{"compound": "sapphire (aluminum(III) oxide)", "system": "aluminum-site gallium paired with an oxygen vacancy, charge +2, atom: Al with 5 O at 1.78 to 1.93 Å, 2.2 Å from the defect", "method": "r2SCAN ΔSCF", "remark": "such values missed their lab check, which had only other elements", "core-level Al 2p binding-energy shift (relative to the perfect crystal) [eV]": 1.04, "initial-state part of the Al 2p shift (relative to the perfect crystal) [eV]": 1.05, "final-state (screening) part of the Al 2p shift (relative to the perfect crystal) [eV]": -0.01}